Calculated properties

Q: What does r²SCAN give for Li2CdF4 in C2/m, No. 12 (remark: without LO-TO splitting)?
A: The highest optical phonon frequency at Γ is 532 cm-1.

Q: What does r2SCAN+rVV10 give for perovskite-type LuRh3B?
A: The calculated density is 11.67 g/cm3, the energy relative to the most stable decomposition products is -51 meV per atom, the atomisation energy per atom is 6.52 eV/atom and the density of states at the Fermi level is 0.63 per eV per atom.

Q: What does HSE give for K3InP2 in Ibam, No. 72?
A: The theoretical band-gap energy is 1.6 eV.

Q: What does r2SCAN+rVV10 give for NbO2(ClO2) in Pc, No. 7?
A: The theoretical minimum direct energy gap is 2.38 eV.